Computed values

CdZn₄S₂Te₃ [Cm] by DFT (PBEsol) -> Hill-averaged shear modulus GH 24.27 GPa, E_Hill 63.64 GPa, frequency of the highest optical mode at Γ in the computed cell 304.5 cm⁻¹, mixing energy relative to Cd₅S₂Te₃ and Zn₅S₂Te₃ in the Imm2 structure -2.280 meV per atom, νH 0.311, isotropic aggregate VP 4.051 km s⁻¹
Al₄Co [I4/m] by mBEEF -> electronic density of states near the Fermi level (within about 0.2 eV) 0.413 states/eV per atom
Zn₃AsCl₂I [Pm], constrained to the Zn₃PCl₂I lattice by PBEsol+D3(BJ) -> calculated min. direct gap 1.328 eV
Nb₂ScK₃O₈ [P-3m1] by DFT (PBEsol) (remark: without LO-TO splitting) -> maximum zone-center phonon frequency (no LO-TO splitting) 888 cm⁻¹
FeSi-type RuGe by DFT (PBEsol) (remark: without LO-TO splitting) -> maximum zone-center phonon frequency (no LO-TO splitting) 300 cm⁻¹
W₅Mo₃ [C2] by DFT (PBEsol) -> electrical resistivity at 300 K 5 μΩ-cm
Pb2SnSeTe2 [Imm2] by r2SCAN meta-GGA -> electron effective mass m* 0.15 m_0
TiMgN₂ [Pmmn] by DD-RSH-CAM -> calculated bandgap 1.7 eV
Sb₄Se₃ [Pnma], external pressure of 1 GPa by r2SCAN+D3(BJ) -> lowest zone-center optical phonon frequency (negative if imaginary) 17.66 cm⁻¹
Sn₂S₃Te [Pm], constrained to the W₂S₃Te lattice by HISS+SOC -> calculated bandgap 0.0 eV
InZnAu₄Sr [I-4m2] by DFT (PBEsol) (remark: without LO-TO splitting) -> maximum zone-center phonon frequency (no LO-TO splitting) 201 cm⁻¹
SnSiGe₃ [C2/m] by r2SCAN meta-GGA -> mean interatomic distance between silicon and its 4 nearest neighbouring atoms 2.423 Å, mean interatomic distance between germanium and its 4 nearest neighbouring atoms 2.510 Å
AlAuPdZr [Imm2] by HSE03 -> electronic density of states near the Fermi level (within about 0.4 eV) 0.382 states/eV per atom
WAlInO₆ [P-31c] by DFT-LDA -> electron effective mass m* 0.92 m_0
Ti₅MoN₆ [P4/mmm] by HSE06 hybrid DFT -> volume per atom 9 A^3/atom
AlGa₃BP₅ [R3m], ε = -2.25% along [11-20], all other strain components zero by r2SCAN+SOC -> calculated min. direct gap 0.945 eV